[HSE] baddeleyite-type hafnium(IV) oxide, fluorine-nitrogen pair (F_i–N_O) (remark: N_O–F_i(+3) can rearrange into a lower defect; the host may rearrange around N_O–F_i(+3); N_O–F_i can rearrange into a lower defect): spin magnetic moment in the +3 charge state = 1 μB